Calculated properties

NH adsorbed on the clean Ru(0001) surface, coverage 0.99 per nm², intact by rev-vdW-DF2 -> d_min(N_ads-Ru_surf) 2.01 Å